Computed values

antimony(III) telluride (R-3m, #166), nanosheet, 1 ML | r²SCAN+rVV10 | electron affinity χ: 4.13 eV
NiPt7 (Fmmm, #69), near pair | vdW-DF (remark: doubtful: it includes the strain energy of another functional's geometry) | defect pairing energy (negative when pairing is favourable): -0.142 eV
HfSSe (P3m1, #156), S_Se^0, (0001) biaxial strain ε = +1%, 27-atom cell, relative to the pure elements | PBE+D3(BJ) | formation energy: -0.51 eV
HfZrTi2O8 (I-4, #82) | GGA-PBE | density ρ: 6.264 g/cm3 | mean nearest-neighbour distance: 1.907 angstrom | unit-cell parameter a: 4.984 angstrom | c-axis lattice parameter: 10.53 angstrom | mean bond length at the Hf site for 4-fold coordination: 2.139 angstrom | mean bond length at the Ti site for 4-fold coordination: 1.859 angstrom
Pb3MgSe2Te2 (R-3m, #166) | GGA-PBEsol | unit-cell parameter a: 4.317 angstrom | c-axis lattice parameter: 42.79 angstrom
InGaSe2 (P3m1, #156), nanosheet, 1 ML | HSE06@PBE | calculated lowest direct bandgap: 2.428 eV
GaAl5P6 (C2/m) | LDA (remark: doubtful: it includes the strain energy of another functional's geometry) | formation energy: -0.34 eV/atom
MgAl2 (Cmmm), neutral Al vacancy (site 2 of 3), 36-atom cell, Mg-rich | GGA-PBEsol (remark: doubtful: it includes the strain energy of another functional's geometry) | formation energy: 0.77 eV